{"formula": "CH3CH2CH2CH2 adsorbed on the Co/Si termination of CoSi2(110)", "xc": "r2SCAN+rVV10//rev-vdW-DF2", "remark": "the same calculation in rev-vdW-DF2 missed its lab check", "formation energy relative to CH4(g) and H2(g) [eV]": 2.00}
{"formula": "CNH2/NbSi2(10-12) (Si-terminated)", "xc": "r2SCAN+rVV10//rev-vdW-DF2", "remark": "the same calculation in rev-vdW-DF2 missed its lab check; the surface itself rearranges", "formation energy referenced to gas-phase CH4, NH3 and H2 [eV]": 1.41}